ScAlPAs (Pmn2_1, orthorhombic), neutral interstitial Al (Al_i), 32 atoms/cell
functional: GGA-PBEsol
largest shift of a host atom: 0.473 Å

Ni2AgSn (Fm-3m, cubic), Li dopant on a Ni site (LiNi), substitution level 1/16
functional: GGA-PBE
substitution energy: -0.74 eV

(11-20)-oriented PbSiGe2 surface (R3m, rhombohedral), 8.3 Å thick film
functional: PET-OMAD-S (machine-learned potential)
surface energy: 0.71 J/m²

HfTi2N3 (I4/mmm), Zr substituting for Hf, 1 in 5
functional: GGA-PBEsol
density of states within about 0.4 eV of the Fermi level: 0.383 states/eV per atom